Calculations on trigonal TiMgCs<sub>2</sub>Br<sub>6</sub> in P-3m1, No. 164 with optB88-vdW yield a magnetic moment of 0.20 μB/atom.